DFT results

We ran SCAN+rVV10 on a neutral P-on-Cd antisite defect in LaAgCdP₂ in P3m1 (vs. pure elements, 30 atoms/cell) (remark: doubtful: it includes the strain energy of another functional's geometry) and found that its defect formation enthalpy ΔH_f is 2.72 eV.
When a neutral Se-on-Te antisite defect in ordered Hf₀.₅Ti₀.₅SeTe in P3̄m1 (vs. pure elements, 54 atoms/cell) is calculated with DFT-r2SCAN (remark: doubtful: it includes the strain energy of another functional's geometry), the defect formation enthalpy ΔH_f is -0.95 eV.
When a neutral As-on-In antisite (site 2 of 3) in In6N5As in P31m (36-atom cell, from the pure elements) is calculated with DFT-r2SCAN, the defect formation enthalpy ΔH_f is 2.33 eV.
We ran SOGGA on a neutral Al-on-Zn antisite in ZnVAlO4 in Imma (28-atom cell, from the pure elements) (remark: doubtful: it includes the strain energy of another functional's geometry) and found that its defect formation enthalpy ΔH_f is -2.13 eV.
We ran PET-OMAD-S (machine-learned potential) on a neutral Si-on-Ge antisite defect (site 4 of 7) in ordered Ge₀.₇Si₀.₃ in Cm (30-site supercell, μ_Si at the Si-rich limit) and found that its defect formation enthalpy ΔH_f is 0.03 eV.
We ran r²SCAN+SOC on a neutral Ag-on-Mg antisite defect in Mg₂YAg in Cmcm (vs. pure elements, 32 atoms/cell) (remark: doubtful: it includes the strain energy of another functional's geometry) and found that its defect formation enthalpy ΔH_f is 0.02 eV.
When neutral interstitial Y in Mg₃Y₃PdAuCu in P3 (vs. pure elements, 27 atoms/cell) is calculated with DFT (LDA) (remark: doubtful: it includes the strain energy of another functional's geometry), the defect formation enthalpy ΔH_f is 1.98 eV.
We ran DFT-PBEsol on a neutral Ag vacancy in Ni₄AgAl₅ in P4/mmm (vs. pure elements, 40 atoms/cell) and found that its defect formation enthalpy ΔH_f is 0.65 eV.
We ran PET-OMAD-S (machine-learned potential) on a neutral In vacancy (site 4 of 5) in In₅GaP₃As₃ in Cm (vs. pure elements, 36 atoms/cell) and found that its defect formation enthalpy ΔH_f is 3.78 eV.
We ran rSCAN on a neutral Al-on-W antisite defect in W₂Al₅ in P4/mbm (42-site supercell, μ_W at the W-rich limit) (remark: doubtful: it includes the strain energy of another functional's geometry) and found that its defect formation enthalpy ΔH_f is 0.23 eV.
When a neutral Au-on-Pd antisite defect (4-fold site) in La₂Pd₃AuP₄ in P4̄m2 (vs. pure elements, 40 atoms/cell) is calculated with DFT-r2SCAN, the defect formation enthalpy ΔH_f is 0.92 eV.
We ran DFT-PBEsol on a neutral Al vacancy (next to 6 Al, 2 Au and 2 Pd) in PdAu₂Al₆ in C2/m (vs. pure elements, 45 atoms/cell) and found that its defect formation enthalpy ΔH_f is 2.15 eV.
When a neutral Cd vacancy (next to 1 S and 3 Se) in Cd5SSe4 in I-4 (30-atom cell, from the pure elements) is calculated with MACE-MPA-0 (machine-learned potential), the defect formation enthalpy ΔH_f is 2.15 eV.
We ran mBEEF on a neutral Mo vacancy in V₃Mo in Fm3̄m (32-site supercell, μ_V at the V-rich limit) (remark: doubtful: it includes the strain energy of another functional's geometry) and found that its defect formation enthalpy ΔH_f is 3.21 eV.
We ran DFT-PBEsol on a neutral Sb-on-Ta antisite in Ta6GaSb in Pm-3 (32-atom cell, from the pure elements) and found that its defect formation enthalpy ΔH_f is 0.75 eV.
We ran r²SCAN+SOC on a neutral Mo-on-W antisite (site 2 of 2) in W3MoSi8 in P4/mmm (48-atom cell, from the pure elements) and found that its defect formation enthalpy ΔH_f is -0.55 eV.
When a neutral Co-on-Ti antisite (13-fold site) in Ti5Co2 in C2/c (28-atom cell, Co-rich) is calculated with DFT (LDA) (remark: doubtful: it includes the strain energy of another functional's geometry), the defect formation enthalpy ΔH_f is 0.47 eV.
We ran SevenNet-0 (machine-learned potential) on a neutral interstitial O atom in YAlSi in P31m (vs. pure elements, 27 atoms/cell) and found that its defect formation enthalpy ΔH_f is -3.14 eV.
We ran DFT-r2SCAN on a neutral La vacancy in La2WO6 in P21/c (36-atom cell, from the pure elements) and found that its defect formation enthalpy ΔH_f is 13.14 eV.
We ran AM05 on a neutral Cd vacancy in CsCdBr3 in P63/mmc (30-atom cell, from the pure elements) (remark: doubtful: it includes the strain energy of another functional's geometry) and found that its defect formation enthalpy ΔH_f is 4.24 eV.
When a neutral Sc-on-Co antisite defect in ScCoIn₅ in P4/mmm (vs. pure elements, 28 atoms/cell) is calculated with DFT-PBEsol, the defect formation enthalpy ΔH_f is 1.14 eV.
When a neutral Sn-on-S antisite defect (next to 1 Pt and 2 Sn) in SnPtS₂Te₂ in Pm (vs. pure elements, 24 atoms/cell) is calculated with r²SCAN+rVV10+SOC (remark: doubtful: it includes the strain energy of another functional's geometry), the defect formation enthalpy ΔH_f is 1.10 eV.
We ran optB88-vdW on a neutral Ga-on-Sb antisite defect (next to 1 Al and 3 Ga) in ordered Ga₀.₆₂₅Al₀.₃₇₅As₀.₇₅Sb₀.₂₅ in Pm (vs. pure elements, 32 atoms/cell) (remark: doubtful: it includes the strain energy of another functional's geometry) and found that its defect formation enthalpy ΔH_f is 0.93 eV.
We ran DFT-HSE06 on a neutral Al vacancy (next to 5 Al, 8 Cu and 1 Ti) in TiCu7Al5 in C2 (26-atom cell, from the pure elements) (remark: doubtful: it includes the strain energy of another functional's geometry) and found that its defect formation enthalpy ΔH_f is 2.28 eV.
We ran MS1 on a neutral Ga-on-In antisite defect in ordered Nb₂In₀.₅Ga₀.₅B in P6̄m2 (vs. pure elements, 32 atoms/cell) (remark: doubtful: it includes the strain energy of another functional's geometry) and found that its defect formation enthalpy ΔH_f is -0.07 eV.
When a neutral Ge-on-Al antisite defect in BaAgAlGe₂ in I4̄m2 (vs. pure elements, 25 atoms/cell) is calculated with SevenNet-0 (machine-learned potential), the defect formation enthalpy ΔH_f is 0.35 eV.
We ran DFT-PBEsol on a neutral Sn-on-Ag antisite defect (site 1 of 2) in Ag₂CuSnS₄ in I4̄ (vs. pure elements, 32 atoms/cell) and found that its defect formation enthalpy ΔH_f is -0.73 eV.
We ran MS-B86bl on a neutral P-on-Zr antisite (site 3 of 3) in Zr5P2Se4 in C2/m (33-atom cell, from the pure elements) (remark: doubtful: it includes the strain energy of another functional's geometry) and found that its defect formation enthalpy ΔH_f is 3.79 eV.
We ran DFT-HSE06 on a neutral Cs vacancy in CsKZnSn in Ama2 (vs. pure elements, 32 atoms/cell) (remark: doubtful: it includes the strain energy of another functional's geometry) and found that its defect formation enthalpy ΔH_f is 1.01 eV.
We ran DFT-PBEsol on a neutral Si vacancy in Hg₂SiS₄ in I4̄ (vs. pure elements, 35 atoms/cell) and found that its defect formation enthalpy ΔH_f is 4.18 eV.
We ran SevenNet-l3i5 (machine-learned potential) on a neutral Mo-on-Zr antisite defect (3-fold site) in ZrMoCN in P3 (vs. pure elements, 36 atoms/cell) and found that its defect formation enthalpy ΔH_f is 1.02 eV.
We ran DFT-r2SCAN on a neutral Li-on-Na antisite defect in NaLi₂AcP₂ in P3̄m1 (vs. pure elements, 54 atoms/cell) and found that its defect formation enthalpy ΔH_f is -0.25 eV.